DFT results

Task: estimate the DFT-r2SCAN result for hexagonal K2Nb3O6 (space group P63/mcm).
Answer: mass density 5.00 g/cm^3, decomposition energy (negative if stable) -2 meV per atom, cohesive energy (E_coh) 5.98 eV/atom and DOS at EF 0.16 per eV per atom

Q: What does RPBE give for the trigonal Ni3Ga2GeSi3(0001) surface (space group P3m1) (remark: on the Si side of (0001), next to Ni and Si)?
A: The RPBE dissociative adsorption energy of H2 (adjacent fragments) is 0.08 eV.

Task: estimate the DFT-PBEsol result for rhombohedral Cu3S2 (space group R-3m).
Answer: volume per atom 18 Å³ per atom

Q: What does r2SCAN+rVV10 give for K2S3O10 (space group P-1)?
A: The mass density is 2.46 g/cm^3, the decomposition energy (negative if stable) is 6 meV per atom and the cohesive energy (E_coh) is 4.31 eV/atom.

Q: What does DFT-r2SCAN give for the orthorhombic Nb4PtZn2(001) surface (space group Cmmm)?
A: The surface energy per unit area is 2.3 J/m^2.

Q: What does r2SCAN+U+rVV10 give for CuTcO4 (space group Pbcn)?
A: The bulk modulus K is 68 GPa.

Q: What does r2SCAN+rVV10 give for tetragonal CsIr2B2 (space group I4/mmm)?
A: The mass density is 8.82 g/cm^3, the decomposition energy (negative if stable) is -70 meV per atom, the cohesive energy (E_coh) is 5.97 eV/atom and the DOS at EF is 0.27 per eV per atom.

Task: estimate the DFT-r2SCAN result for a neutral nitrogen-site vacancy in orthorhombic Er3ZnN (space group Pnma) (remark: 4f moments left out).
Answer: change in total supercell magnetisation on introducing a vacancy 0.00 Bohr magnetons

Task: estimate the DFT-r2SCAN result for trigonal Ni5Al4Sb2 (space group P-3m1).
Answer: volume per atom 16 Å³ per atom

Q: What does DFT-r2SCAN give for monoclinic HfZrO4 (space group P21)?
A: The heat of formation is -3.8 eV/atom.

Task: estimate the DFT-r2SCAN result for the orthorhombic Ta2NiRhBe2(023) surface (space group Cmcm) (non-spin-polarized).
Answer: surface energy per unit area 2.4 J/m^2

Task: estimate the DFT-r2SCAN result for CuMgSiPN4 (space group I-4).
Answer: G 110 GPa and Young's modulus of elasticity 279 GPa

Q: What does DFT-r2SCAN give for monoclinic W2ReRh3 (space group P2/m)?
A: The degree of current spin polarization (negative when minority-spin dominated) is 0.00 %, the lowest Drude plasma frequency in any crystal direction is 4.86 eV, the largest plasma energy ħω_p along any direction is 6.99 eV, the ρλ figure of merit is 8.4 10⁻¹⁶ Ω m², the minimum ρλ over the transport axes is 6.2 10⁻¹⁶ Ω m² and the ρ × λ (worst-case axis) is 11.0 10⁻¹⁶ Ω m².

Q: What does DFT-r2SCAN give for LaSc3O5 (space group Cmcm)?
A: The net magnetic moment μ is 0.0 μ_B/atom.

Q: What does a fit to the RPA's screening (on r2SCAN's bands) give for rhombohedral Ca3MgTe4 (space group R-3m)?
A: The range-separation parameter μ is 1.18 Å⁻¹.

Q: What does an estimate of Ce³⁺'s light (r2SCAN+U ΔSCF and a learned potential's force constants) give for orthorhombic CaAl2S4 (space group Fddd)?
A: The estimated ΔE_Stokes(Ce³⁺) is 0.10 eV and the estimated bandwidth of each component of the Ce³⁺ emission doublet at 300 K is 124 meV.

Q: What does DFT-HSE06 give for α-PbO2-type GeO2?
A: The calculated band gap is 3.9 eV.
In the lab, GeO2 (rutile, P42/mnm) shows a band gap of 4.68 eV.

Q: What does DFT-r2SCAN give for triclinic Li7Cu(SO4)4·4H2O (space group P1)?
A: The net magnetic moment μ is 0.0 μ_B/atom.

Q: What does DFT-r2SCAN give for the cubic MgHg3Se4(210) surface (space group P-43m)?
A: The surface energy per unit area is 0.2 J/m^2.

Task: estimate the r2SCAN+rVV10 result for monoclinic Bi2Cr3O12 (space group C2/c).
Answer: decomposition energy (negative if stable) 3 meV per atom

Task: estimate the r2SCAN with the RPA's correction result for a neutral C vacancy in TiTa5C4 (space group C2/m).
Answer: RPA-corrected E_vac (most electronegative element) 1.86 eV

Q: What does DFT-r2SCAN give for orthorhombic CeTm2Co (space group Pnma)?
A: The bulk modulus K is 54 GPa.

Q: What does the study of adsorption in HSE06 (starting from r2SCAN's structures) give for the orthorhombic NiP(130) surface (space group Cmcm)?
A: The adsorption energy E_ads of H at the HSE06 level is -0.61 eV, the adsorption energy E_ads of S at the HSE06 level is -0.28 eV and the HSE06 adsorption energy of H relative to that of S is -0.32 eV.

Task: estimate the DFT-r2SCAN result for a neutral oxygen-site vacancy in rhombohedral Ni5Nb3O12 (space group R3) (O-rich growth conditions).
Answer: formation enthalpy 4.1 eV

Q: What does DFT-r2SCAN give for Ti6PtCd (space group Pm-3)?
A: The maximum magnetic moment on an individual atom is 0.32 Bohr magnetons, the spontaneous magnetization is 0.00 T, the spin polarization ratio at the Fermi energy (absolute value) is 0.00 % and the E(lowest non-FM order) − E(FM) is -5 meV per magnetic atom.

Task: estimate the DFT-r2SCAN result for Zn5Ga2O8 (space group R3m).
Answer: net magnetic moment μ 0.0 μ_B/atom

Q: What does DFT-r2SCAN give for tetragonal Ti4Al2Bi (space group I4/mmm)?
A: The net magnetic moment μ is 0.0 μ_B/atom.

Task: estimate the DFT-PBEsol result for cubic RbAgTe (space group P213).
Answer: net magnetic moment μ 0.0 μ_B/atom

Q: What does DFT-PBEsol give for the hR24-WB3(10-11) surface?
A: The surface energy per unit area is 3.1 J/m^2.

Task: estimate the DFT-r2SCAN result for orthorhombic Ta2CoNiGe2 (space group Pmn21).
Answer: heat of formation -0.4 eV/atom

Task: estimate the DFT-r2SCAN result for monoclinic Tb6Zr6N11 (space group C2/m).
Answer: G 131 GPa and Young's modulus of elasticity 321 GPa

Task: estimate the DFT-r2SCAN result for AcPdTl (space group P63/mmc).
Answer: calculated band gap 0.0 eV